Simulation summary

- MeOH adsorbed on GaN(10-10), with one F on each top Ga and one H on each top N, coverage 1.01 per nm², intact: ωB97M-V//r2SCAN+rVV10 (remark: not checked against measurements) adsorption energy (negative if bound) -0.83 eV
- Ru(0001) without adsorbates, one impact of a neutral 35 eV Ar atom, incident along the normal, on a line that passes 0.77 Å from Ru at the top and 1.30 Å from Ru 2.0 Å below the top, slab at 0 K: r2SCAN molecular dynamics (remark: one trajectory, not a mean) kinetic energy of the atoms that stay (at the run's end, after 159 fs) 7.07 eV, gain in potential energy (at the run's end, after 159 fs) 11.40 eV, energy carried off by the damping that stands for the surrounding solid (at the run's end, after 159 fs) 1.79 eV